formula  space group  case  theory  remark  energy of substitution [eV]
La2BiTe  R-3m  Se substituting for Te, 1 in 7  MS-PBEl  doubtful: it includes the strain energy of another functional's geometry  -0.5
Mg2Si  #225  Ir on the Mg site (Ir_Mg), 1 in every 32 substituted  LAK  doubtful: it includes the strain energy of another functional's geometry  1.2
ZrNi8Zn3  #156  Al on the Zn site (Al_Zn) (next to 12 Ni, 1 Zn and 3 Zr), 1 in every 9 substituted  r²SCAN  -  -0.8
HfPt3Se5Te3  P3m1  As substituting for Te (site 2 of 3), 1 in 9  PET-MAD-S 1.6 (machine-learned potential)  doubtful: it includes the strain energy of another functional's geometry  0.8
Hf2Pt  Fd-3m  Zr substituting for Hf (14-fold site), 1 in 16  SCAN+rVV10  doubtful: it includes the strain energy of another functional's geometry  0.0
AgVO3  #1  Hg on the Ag site (Hg_Ag) (site 2 of 4), 1 in every 8 substituted  GAM  doubtful: it includes the strain energy of another functional's geometry  1.0
Ge2N2O  #8  W on the Ge site (W_Ge), 1 in every 12 substituted  r²SCAN  -  1.7
Mg2VO4  Fd-3m  Na substituting for Mg, 1 in 8  HSE06  doubtful: the cells may be in different spin or electronic states, so their differences needn't come from the stated change  2.6
Ca3Ag2Zn  #123  Zr on the Ca site (Zr_Ca) (next to 4 Ag and 4 Zn), 1 in every 12 substituted  r²SCAN  -  0.3
Nb5S4  I4/m  Te substituting for S, 1 in 12  PET-OMat-S (machine-learned potential)  -  1.4
SrCdSbBr  #166  Se on the Sb site (Se_Sb), 1 in every 8 substituted  r2SCAN+D3(BJ)  -  -0.4
ordered Ta0.75Nb1.25C  #156  Sc on the Ta site (Sc_Ta) (site 1 of 3), 1 in every 12 substituted  r²SCAN  -  0.5